At the PET-MAD-S 1.6 (machine-learned potential) level, CsPbBr2I (P4/mmm) (+1.6% uniaxial strain along [110], other dimensions held) shows a total energy per atom referenced to zero strain of 1.048 meV atom⁻¹ and a stress along the uniaxial loading direction (positive for tension) of 0.479 GPa.
According to HSE03, ordered Ge0.5Si0.5O2 (Cmmm) has a calculated band gap of 4.81 eV.
According to SevenNet-0 (machine-learned potential), RhPtAl2 (P4/mmm) (remark: doubtful: it relaxed to a cell whose proportions differ from the given one's by over 8%) has a K0 of 207 GPa.
At the MEAM (force field) level, MnFe (P4/mmm) (+2.4% uniaxial strain along [001], other dimensions held) shows a lowest q = 0 optical phonon frequency ν_opt (minus sign if imaginary) of 128.1 cm⁻¹.
According to DFT (PBEsol), perovskite KZnF3 (Pm-3m) (-0.75% uniaxial strain along [001]) has a total energy per atom referenced to zero strain of 0.319 meV atom⁻¹.
At the DFT (PBEsol) level, Sr2HfTiO6 (Amm2) (-0.8% biaxial strain in the (010) plane) shows a mean atomic volume of 12.8 Å3/atom.
According to PBEsol+D3, Cd3H4O5 (P-3m1) (remark: without LO-TO splitting) has a highest phonon wavenumber at q = 0 (without LO–TO splitting) of 3597 cm⁻¹.
At the optB88-vdW level, TiMoS4 (P-6m2) (remark: doubtful: it includes the strain energy of another functional's geometry) shows a heat of formation of -1.39 eV/atom.